{"compound": "clean Si(001)-(2×1) modelled with a four-dimer supercell", "system": "reaction SiH4(g) → SiH3* + H* (dissociative adsorption) at the two atoms of one dimer (bare Si and bare Si), cell cross-section 1.18 nm² parallel to the surface", "method": "transition-state theory on rev-vdW-DF2//r²SCAN+rVV10", "remark": "r2SCAN+rVV10 missed its lab check on barriers", "log10 of the rate constant of crossing the barrier in s⁻¹ (from the adsorbed state, 800 °C)": 10.6}
{"compound": "otherwise H-terminated Si0.5Ge0.5(001)-(2×1), coherently strained to Si (−2.0% strain)", "system": "reaction Ge2H6(g) → GeH3* + GeH3* (dissociative adsorption; GeH3 goes to the Si atom and GeH3 to the Ge atom) at the two atoms of one dimer (bare Si and bare Ge), cell cross-section 2.36 nm² parallel to the surface", "method": "transition-state theory on HSE06-D3(BJ)//r²SCAN+rVV10", "remark": "r2SCAN+rVV10 missed its lab check on barriers; a lower path may exist; one random arrangement of the alloy", "log10 of the rate constant of crossing the barrier in s⁻¹ (from the adsorbed state, 800 °C)": 8.6, "log10 of the rate constant of crossing the barrier in s⁻¹ (from the adsorbed state, 1000 °C)": 9.2}
{"compound": "GaN(10-10) fully covered by NH2 on the top Ga sites and H on the top N sites, one per site", "system": "reaction N-H* + HfCl4 → N-HfCl3* + HCl (first ligand exchange), cell cross-section 0.99 nm² parallel to the surface", "method": "transition-state theory on ωB97M-V//r²SCAN+rVV10", "remark": "r2SCAN+rVV10 missed its lab check on barriers; a higher saddle may lie on the way; the products lie above the transition state", "log10 of the rate constant of crossing the barrier in s⁻¹ (from the adsorbed state, 100 °C)": -1.3, "log10 of the rate constant of crossing the barrier in s⁻¹ (from the adsorbed state, 200 °C)": 1.5, "log10 of the rate constant of crossing the barrier in s⁻¹ (from the adsorbed state, 300 °C)": 3.4, "log10 of the rate constant of crossing the barrier in s⁻¹ (from the adsorbed state, 400 °C)": 4.7}
{"compound": "α-cristobalite SiO2(101) surface with a single-silanol density of 4.9 nm⁻²", "system": "reaction O-WF5* + H2O → O-WF4(OH)* + HF (co-reactant's ligand exchange; following O-H* + WF6 → O-WF5* + HF; the grafted W is bonded to one O of the surface), cell cross-section 1.63 nm² parallel to the surface", "method": "transition-state theory on ωB97M-V//r²SCAN+rVV10", "remark": "r2SCAN+rVV10 missed its lab check on barriers", "log10 of the rate constant of crossing the barrier in s⁻¹ (from the adsorbed state, 300 °C)": 4.0, "log10 of the rate constant of crossing the barrier in s⁻¹ (from the adsorbed state, 400 °C)": 4.9}